Simulation summary

Sc3Te4 (space group Cmmm), La-for-Sc substitution (La_Sc) (site 1 of 2), 1/12 substitution by MS-PBEl => D(E) averaged from about 0.4 eV below to about 0.4 eV above EF 0.385 states/eV per atom